Computed values

Calculations on MgRuIrSn (space group #216) with optB88-vdW yield a formation energy per atom of -0.23 eV per atom.

Calculations on ScRhGeAl4 (space group #123) with DFT (PBEsol) yield a formation energy per atom of -0.60 eV per atom.

With DFT (r2SCAN), we obtain for Sc2TeSe (space group #160) (ordering with R3m symmetry, 55% of pairs unlike) a formation energy per atom of -1.55 eV per atom.

Calculations on Fe2Rh5Pt (space group #139) with DFT (r2SCAN) (remark: doubtful: it includes the strain energy of another functional's geometry) yield a formation energy per atom of -0.13 eV per atom.

With SevenNet-0 (machine-learned potential), we obtain for Ca5Pt4 (space group #12) a formation energy per atom of -0.87 eV per atom.

With DFT (r2SCAN), we obtain for CuInSeS (space group #81) a formation energy per atom of -0.60 eV per atom.

With MACE-MPA-0 (machine-learned potential), we obtain for WMnFeGa (space group #216) a formation energy per atom of -0.08 eV per atom.

With DFT (PBEsol), we obtain for Rb2MoF6 (space group #164) a formation energy per atom of -2.70 eV per atom.

With DFT (PBEsol), we obtain for Ga6Al2As5Sb3 (space group #160) a formation energy per atom of -0.21 eV per atom.

Calculations on Sn3Ta2SSe9 (space group #156) with r²SCAN+rVV10 yield a formation energy per atom of -0.60 eV per atom.

With r²SCAN-L, we obtain for LaYO3 (space group #74) a formation energy per atom of -3.66 eV per atom.

Calculations on V4CrS4 (space group I4/m) with PET-OMat-S (machine-learned potential) yield a formation energy per atom of -0.82 eV per atom.

With DFT (LDA), we obtain for CuCdGaS3 (space group Cm) (P1 order with 57% unlike pairs) (remark: doubtful: it includes the strain energy of another functional's geometry) a formation energy per atom of -0.63 eV per atom.

Calculations on CuS (space group #186) with PET-MAD-S 1.6 (machine-learned potential) yield a formation energy per atom of -0.28 eV per atom. When CuS (covellite, P63/mmc) is measured, the formation enthalpy is -53.1 kJ/mol (298.15 K).

With DFT (PBEsol), we obtain for Sr3Zn6Al3PbGe2 (space group #42) a formation energy per atom of -0.31 eV per atom.

Calculations on BaW7O9 (space group #123) with DFT (r2SCAN) yield a formation energy per atom of -1.64 eV per atom.

With hybrid DFT (HSE06), we obtain for Cd5S2Se2Te (space group #12) (remark: doubtful: it includes the strain energy of another functional's geometry) a formation energy per atom of -0.56 eV per atom.

Calculations on CrMnPt6 (space group P4/mmm) with DFT (PBEsol) yield a formation energy per atom of -0.28 eV per atom.

With RPA@PBEsol, we obtain for NiAlSn (space group #107) (remark: doubtful: it includes the strain energy of another functional's geometry) a formation energy per atom of -0.09 eV per atom.

Calculations on AcCuTeO6 (space group #149) with rSCAN (remark: doubtful: it includes the strain energy of another functional's geometry) yield a formation energy per atom of -1.88 eV per atom.

With PET-OMat-S (machine-learned potential), we obtain for Nb2PtNi3 (space group #25) a formation energy per atom of -0.35 eV per atom.

Calculations on IrRh2CoAl4 (space group #166) with DFT (PBEsol) yield a formation energy per atom of -0.92 eV per atom.

With RPA@r²SCAN, we obtain for CaSiSe3 (space group Pm-3m) a formation energy per atom of -0.63 eV per atom.

With MACE-MPA-0 (machine-learned potential), we obtain for Pd5GaP (space group P4/mmm) a formation energy per atom of -0.56 eV per atom.